Computed values

ZnGeF6 [R-3] by r²SCAN => ε(0) 6